{"compound": "rhombohedral ClCsF6", "space_group": "No. 148", "system": "+0.8% biaxial strain in the (0001) plane", "method": "HSE06", "calculated band gap [eV]": 4.60}
{"compound": "tetragonal MoNb7W4", "space_group": "No. 139", "system": "on the lattice of Ta4Nb7Mo", "method": "LDA", "calculated band gap [eV]": 0.00}
{"compound": "tetragonal Ag2HgS4Sn", "space_group": "No. 121", "method": "LAK", "calculated band gap [eV]": 0.57, "measured": "Ag2HgS4Sn (orthorhombic): band gap 1.38 eV (298 K)"}
{"compound": "rhombohedral CoIrSi4", "space_group": "No. 166", "method": "WC", "calculated band gap [eV]": 0.00}